transition-state theory on r2SCAN+rVV10 predicts that the reaction Ru(dmbd)(CO)3 → Ru(dmbd)(CO)2* + CO* (Ru(dmbd)(CO)3 = tricarbonyl(2,3-dimethylbutadiene)ruthenium) at a full inhibitor layer of butanethiol (bound by BuSH → C4H9S* + ½ H2; 6.1 per nm²), less one molecule per cell, on bare Cu(111) (1.48 nm² cell, gas at 10 Pa) (remark: not checked against measurements; a higher saddle may lie on the way; from a constrained structure, not a true saddle; the inhibitors move aside, over an unknown barrier; the product can fall back, so it assumes a further step that takes 1 s; the top may be a constrained point on the way into the layer; with estimated vibrations) has a log10(r_net / s⁻¹) per site at 150 °C, competing reactions neglected of -28.5, a log10(r_net / s⁻¹) per site at 250 °C, competing reactions neglected of -25.1 and a log10(r_net / s⁻¹) per site at 350 °C, competing reactions neglected of -23.7.

r2SCAN+rVV10 gives the etch step (*Si)SiF3 → *SiF + SiF2(g) (SiF2 leaving; once the site has reacted with 2 F2) on Si0.5Ge0.5(100)-(2×1), with one F on each dimer atom (at a site where one Si atom starts bonded to F at 1.56, F at 1.59, F at 1.60, Si at 2.34 Å, 1.22 nm² cell) (remark: this method missed its lab check on desorption; one random arrangement of the alloy) a ΔEr for forming the separated products of 2.66 eV.

PW6B95-D3(BJ)//ωB97X-D3(BJ) gives the product complex of the gas-phase protolysis WOF4 + HCl → WOClF3 + HF (singlet) (remark: not checked against measurements) a ΔH(298 K) relative to separated reactants of -8.8 kJ mol⁻¹.

CCSD(T)//ωB97X-D3(BJ) gives HfCl4 + Zn(C2H5)2 → Hf(C2H5)Cl3 + Zn(C2H5)Cl (gas-phase ligand exchange) (remark: not checked against measurements) a heat of reaction ΔH at 298 K of 24.4 kJ mol⁻¹.

r2SCAN+rVV10 predicts that Cu adatom on a free-standing 1T-ZrS2 monolayer containing a single top-layer S vacancy (adsorption geometry, approach from the underside) (remark: the spin state depends on the k-mesh) has a Hirshfeld spin moment of Cu of 0.01 μB and a total spin magnetic moment of 1 μB.

transition-state theory on HSE06-D3(BJ)//r2SCAN+rVV10 predicts that the reaction O-[C3H9Si]* + MoO2Cl2 → O-MoOCl2(O[C3H9Si])* at a full inhibitor layer of (dimethylamino)trimethylsilane (bound by SiMe3(NMe2) + H* → SiC3H9* + C2H7N; 2.5 per nm²) on a-Si2N2O surface with 1.7 NH2 nm⁻², 3.4 OH nm⁻² and 3.4 NH nm⁻² (at a gas pressure of 10 Pa, in a 1.18 nm² simulation cell) (remark: not checked against measurements; its edge-sharing tetrahedra may be unusually reactive; one patch of a glass that a learned potential made; the product can fall back, so it assumes a further step that takes 1 s; the slab has a lower form; with estimated vibrations) has a log10(r_net / s⁻¹) per site at 250 °C, competing reactions neglected of -14.4, a log10(r_net / s⁻¹) per site at 400 °C, competing reactions neglected of -12.6 and a log10(r_net / s⁻¹) per site at 550 °C, competing reactions neglected of -12.9.

r2SCAN+rVV10//rev-vdW-DF2 gives the HfCl4(a) + H(a) → HfCl3(a) + HCl(a) step on the Si termination of HfSi(210) (axis lengths b < c < a) (remark: the same calculation in rev-vdW-DF2 missed its lab check; a reactant or product has no intact minimum) an activation energy Ea (reference: reactants adsorbed separately) of 2.16 eV.

HSE06 on r2SCAN geometries predicts that an O atom (bonded to 3 Ga at 1.84 to 1.89 Å) in amorphous In-Ga-Zn oxide (In:Ga:Zn = 2:2:1) (defect-free, quenched sample 6) (remark: such values missed their lab check; a learned potential made the glass) has a ¹⁷O quadrupolar coupling constant C_Q of 4.83 MHz.

DD-RSH-CAM predicts that phosphorus substituting for aluminum (P_Al) in Al7GaN8 [Cm, monoclinic] (chemically ordered alloy, 4b site, 4 N neighbors, mean bond length 1.89 Å) has a nearest-neighbor P-N distance (charge state +2) of 1.68 Å, a phosphorus displacement from the lattice site in the +2 charge state of 0.01 Å, a nearest-neighbor P-N distance (charge state 0) of 1.75 Å, a phosphorus displacement from the lattice site in the 0 charge state of 0.09 Å, a nearest-neighbor P-N distance (charge state -2) of 1.81 Å and a phosphorus displacement from the lattice site in the -2 charge state of 0.58 Å.

r2SCAN gives the oxygen–chlorine complex (O_i–Cl_O) in corundum (alumina) (charge -1, atom: Al with 5 O at 1.79 to 2.04 Å and 1 Cl at 2.16 Å, 2.2 Å from the defect) a QTAIM atomic charge of Al in the ground state of 2.49 e and a shift in the QTAIM atomic charge of Al from its value in the defect-free crystal of -0.02 e.

RPBE ΔSCF on r2SCAN+rVV10 geometries predicts that a C atom (bonded to O and W, and to 2 Ru of the surface) of intact adsorbed W(CO)6 on bare Ru(0001) (coverage 0.99 per nm²) (remark: its lab check passed, but had no case like this; at best metastable, as a reacted form is lower) has a C 1s binding energy (referenced to the Fermi level, calibrated to one measured line) of 285.34 eV.

PBEsol on HSE06 geometries predicts that the hydrogen–titanium complex (H_i–Ti_Si) in β-silicon nitride (charge 0, spin 1/2, about Cs symmetry, nucleus: Si with 4 N at 1.67 to 1.74 Å, 3.2 Å from the atom with the most spin) has a spin density integrated over the atom's Voronoi cell of 0.008 electrons.

transition-state theory on HSE06-D3(BJ)//r2SCAN+rVV10 gives tetrakis(tert-butoxo)hafnium adsorbed on a full inhibitor layer of acetic acid (bound by AcOH + OH* → C2H3O2* + H2O; 3.4 per nm²) on a-SiO2 with a surface OH coverage of 4.1 per nm² (at a gas pressure of 10 Pa, in a 1.45 nm² simulation cell) (remark: not checked against measurements; one patch of a glass that a learned potential made; the slab has a lower form; with estimated vibrations) a log10 of the equilibrium fractional coverage of the molecular (non-dissociated) precursor state at 250 °C, ignoring its reactions of -7.9.

transition-state theory on rev-vdW-DF2//r2SCAN+rVV10 gives the reaction O-H* + InEt3 → O-InEt2* + C2H6 (first ligand exchange) on hydroxylated wurtzite ZnO(0001) with 5.6×10¹⁴ cm⁻² bridging OH groups (1.08 nm² supercell) (remark: r2SCAN+rVV10 missed its lab check on barriers; the polar slab has an unscreened field) a log k (base 10, s⁻¹) relative to an intermediate as the starting state, T = 100 °C of 3.2, a log k (base 10, s⁻¹) relative to an intermediate as the starting state, T = 200 °C of 5.2, a log k (base 10, s⁻¹) relative to an intermediate as the starting state, T = 300 °C of 6.4 and a log k (base 10, s⁻¹) relative to an intermediate as the starting state, T = 400 °C of 7.3.

DD-PBE0 on HSE06 geometries predicts that rhodium substituting for gallium (Rh_Ga) in InGaZnO4 (IGZO) [P2/m, monoclinic] (ordered Ga/Zn rows, net charge +1, S = 1/2 spin state, roughly Cs-symmetric) has a net unpaired spin on all gallium atoms combined of 0.02 electrons, a net unpaired spin on all indium atoms combined of 0.00 electrons, a net unpaired spin on all oxygen atoms combined of 0.32 electrons, a net unpaired spin on all rhodium atoms combined of 0.65 electrons and a net unpaired spin on all zinc atoms combined of 0.01 electrons.

detailed balance with unit sticking on r2SCAN+rVV10//rev-vdW-DF2 predicts that Al(C2H5)3 on Al-terminated gamma-TiAl(110) (remark: the same calculation in rev-vdW-DF2 missed its lab check on binding energies; some starts fell apart, so it may be short-lived; the slab's lower magnetic state isn't used) has a log10(k_des/s⁻¹) at 200 °C of 5.3, a log10(k_des/s⁻¹) at 300 °C of 7.6 and a log10(k_des/s⁻¹) at 400 °C of 9.2.